1. Pb2Cd2SnS5 (R-3m), nitrogen-on-sulfur substitution (next to 3 Cd and 3 Pb), 1 out of 20: r2SCAN length of lattice vector a 3.997 Å, cell parameter along the c axis 50.40 Å, average distance from the impurity site to the 6 nearest atoms 2.617 Å, relative change in mean atomic volume -0.977 %
2. ordered ZnS0.25Se0.75 (Amm2), tellurium-on-sulfur substitution, 25% Te-doped: HSE06 calculated maximum gap around the Fermi energy 2.316 eV, calculated HOMO-LUMO gap 2.316 eV